DFT results

Formula; Space group; Functional; Result
NbMn2; Fd-3m; r2SCAN meta-GGA; "Bader partial charge averaged over Nb sites 0.62 e; Bader partial charge averaged over Mn sites -0.31 e"
BaLaON; Pmc2₁, no. 26; r2SCAN meta-GGA; "Bader partial charge averaged over Ba sites 1.39 e; Bader partial charge averaged over La sites 1.84 e; Bader partial charge averaged over O sites -1.45 e; Bader partial charge averaged over N sites -1.78 e"